Computed values

formula  space group  theory  result
Li47TcO23N  Pm  PBE0  energy above competing phases 165 meV/atom
Cs2SnF4  Pnma  DFT-r2SCAN  energy of formation -2.77 eV per atom